DFT results

MnGeO3 in R3c, no. 161 by MACE-MPA-0 (machine-learned potential) (remark: without LO-TO splitting) -> ω_max(Γ) 640 1/cm